Computed values

We ran LAK on r²SCAN geometries on an O atom (neighbours Ga at 1.82 Å (which has 3 O), Ga at 1.87 Å (4 O), Zn at 1.93 Å (4 O); 2.93 Å from the defect) at an O vacancy (charge +1; the missing O was bonded to 2 In and 1 Ga; nearest metals In at 2.4 Å, In at 2.5 Å, Ga at 3.1 Å, Ga at 3.1 Å and In at 3.5 Å) in amorphous InGaZnO4 of low density (5.24 g/cm³) (remark: a learned potential made the glass; this form is never the stable one in HSE06) and found that its net s spin on the atom (in its PAW sphere) is 0.005 electrons and its net p spin on the atom (in its PAW sphere) is 0.059 electrons.